HgTcO₄Cl (#12) / r2SCAN+rVV10 / m*_DOS (electrons) 5.6 m0 / conduction-band effective DOS at 300 K 3.4e+20 per cm³ / energy separation between the two lowest conduction bands 0.26 eV / hole eff. mass 3.4 m0 / m*_DOS,h 6.9 m0 / effective density of states in the valence band at 300 K 4.6e+20 per cm³
MgHfO₃ (#62) / r2SCAN / m*_DOS (electrons) 1.8 m0 / conduction-band effective DOS at 300 K 5.9e+19 per cm³ / energy separation between the two lowest conduction bands 0.00 eV / hole eff. mass 1.1 m0 / m*_DOS,h 1.0 m0 / effective density of states in the valence band at 300 K 2.6e+19 per cm³